Simulation summary

formula	symmetry	method	ρ_calc [g cm⁻³]	E_compound − E_competing phases [meV atom⁻¹]	atomization energy per atom [eV per atom]
Ba2GeO3	P213	r2SCAN	4.94	94	5.18